When the neutral gold vacancy (V_Au) in tetragonal AuY2Zn (No. 123) (32-atom supercell, referenced to the pure elements) is calculated with DFT (LDA) (remark: doubtful: it includes the strain energy of another functional's geometry), the formation energy E_f is 2.32 eV.
We ran WC on a neutral Cr-on-Ru antisite in Cr2Ru (Fd-3m) (24-atom cell, Cr-rich) (remark: doubtful: it includes the strain energy of another functional's geometry) and found that its formation energy E_f is 0.95 eV.